Calculated properties

| Crystal | Space group | System | Method | Remark | Bulk modulus [GPa] | observed |
|---|---|---|---|---|---|---|
| Li₄Ag₃NaS₄ | P4̄3m | - | LDA | - | 60 | - |
| Al₁₀NbW | P312 | - | PET-OMat-S (machine-learned potential) | - | 110 | - |
| AlGaIn₂O₄ | P3̄1m | - | MACE-MPA-0 (machine-learned potential) | - | 129 | - |
| FeScO3 | R32 | - | rigid-ion Morse (force field) | not the ground state | 221 | - |
| SnSi₅Ge₆ | C2 | - | PBE | - | 67 | - |
| GaYN₂ | P4/mmm | - | PBEsol | - | 168 | - |
| OsPAs | Pmn2₁ | - | PBE | - | 187 | - |
| TiSi | Cmmm | - | LDA | - | 151 | - |
| wurtzite GaN | P6₃mc | same cell size and shape as AlN | PW91 | - | 322 | unstrained GaN (hexagonal, P63mc): bulk modulus 188 GPa |
| In2TeSe | R3m | - | PET-OMAD-S+D3(BJ) (machine-learned potential) | - | 33 | - |
| Mo₃VC₂ | Pc | - | PET-OMAD-S (machine-learned potential) | - | 270 | - |
| Ge2HfN4 | Cc | - | PET-OMat-S (machine-learned potential) | - | 142 | - |